Computed values

r2SCAN+rVV10 predicts that CsSmZnTe$_3$ (Cmcm) (at 300 K) has a median speed (heat carriers along the worst direction) of 0.78 km/s and a median lifetime (heat carriers along the worst direction) of 14 ps.

DFT-r2SCAN predicts that NaMnAs (P4/nmm) (at 600 K) has a median speed (heat carriers along the best direction) of 1.7 km/s and a median lifetime (heat carriers along the best direction) of 3.8 ps.

r2SCAN+rVV10 predicts that ZnMnIn$_4$S$_8$ (Cm) (at 600 K) has a median speed (heat carriers along the best direction) of 1.7 km/s and a median lifetime (heat carriers along the best direction) of 6.7 ps.

DFT-r2SCAN gives MgIrO$_4$ (Pnc2) (at 300 K) a median speed (heat carriers along the best direction) of 2.7 km/s and a median lifetime (heat carriers along the best direction) of 18 ps.

DFT-r2SCAN predicts that Ca3Al2As4 (Pnnm) (at 600 K) has a median speed (heat carriers along the best direction) of 2.1 km/s and a median lifetime (heat carriers along the best direction) of 4.1 ps.

DFT-r2SCAN gives Mg2ZnBN3 (P63/mmc) (at 600 K) a median speed (heat carriers along the worst direction) of 2.7 km/s and a median lifetime (heat carriers along the worst direction) of 5.5 ps.

DFT-r2SCAN predicts that BaSiTeO$_6$ (P312) (at 300 K) has a median speed (heat carriers along the worst direction) of 2.0 km/s and a median lifetime (heat carriers along the worst direction) of 15 ps.

DFT-r2SCAN gives TaMoN (P4/nmm) (at 300 K) a median speed (heat carriers along the worst direction) of 2.5 km/s and a median lifetime (heat carriers along the worst direction) of 42 ps.